## Ta2CSi (R-3m)
PBE results
density of states within about 0.2 eV of the Fermi level: 0.638 states/eV per atom
mean Fermi velocity: 5.254 10⁵ m/s

## ZrCo2Si2 (I4/mmm), ε_biax = -3% in the (110) plane
r2SCAN results
density of states within about 0.2 eV of the Fermi level: 0.467 states/eV per atom
energy relative to the unstrained cell: 34.85 meV/atom
mean in-plane stress, positive in tension: -14.57 GPa

## Ge3C (P3m1)
PBE results
density of states within about 0.2 eV of the Fermi level: 0.169 states/eV per atom

## CoZn (Pm-3m)
PBEsol results
density of states within about 0.2 eV of the Fermi level: 1.454 states/eV per atom
mean Fermi velocity: 2.100 10⁵ m/s
spin polarisation near the Fermi level: -80.19 %
shear modulus (Hill average): 69.50 GPa
Young's modulus (Hill average): 185.1 GPa
elastic constant C11: 212.5 GPa